First-principles data

triclinic AlAgSTe (P1), P1-ordered, unlike-pair fraction 58%
functional: PBEsol+D3(BJ)
remark: doubtful: it includes the strain energy of another functional's geometry
energy per atom referenced to the I212121 atomic arrangement: 3.848 meV atom⁻¹

monoclinic GaAgSO (Pc), P1-ordered, unlike-pair fraction 50%
functional: B1WC
remark: doubtful: it includes the strain energy of another functional's geometry
energy per atom referenced to the I212121 atomic arrangement: 14.09 meV atom⁻¹